{"compound": "bare Ru(0001)", "system": "tricarbonyl(1,3-cyclohexadiene)ruthenium adsorbed on a full inhibitor layer of acetylacetone (enol) (bound by Hacac → C5H7O2* + ½ H2; 2.5 per nm²), less one molecule per cell,, 1.57 nm² cell", "method": "transition-state theory on optB88-vdW//r2SCAN+rVV10", "remark": "not checked against measurements; with estimated vibrations", "Arrhenius activation energy of molecular desorption at 250 °C [eV]": 2.51, "log10(k_des/s⁻¹) for molecular desorption at 150 °C": -9.0, "log10(k_des/s⁻¹) for molecular desorption at 250 °C": -3.2, "log10(k_des/s⁻¹) for molecular desorption at 350 °C": 0.6}